First-principles data

interstitial C at the (10 -6 -4 1)/(8 -6 -2 -9) asymmetric grain boundary (70°) of hcp Ru, MLFF-screened site, rank 1 out of 94 counting from the most stable, areal solute concentration 0.99 atoms/nm² by RPBE (remark: not checked against measurements) → ΔE<sub>seg</sub> (reference: solute at its most stable site in bulk Ru, negative = favourable) -1.36 eV